Computed values

copper (#225), unsupported (111) film with a thickness of 3.1 nm, made, 15 layers of atoms, upper face decorated with ordered hydrogen adatoms at an areal density of 9 nm⁻² by RPBE on rescaled r²SCAN geometries => density of states at the Fermi energy per conductor atom 0.325 states/(eV atom)
rhodium aluminide (#221), unsupported (110) film with a thickness of 0.84 nm, made, 4 monolayers by DFT-r2SCAN => N(EF) 0.429 states/(eV atom)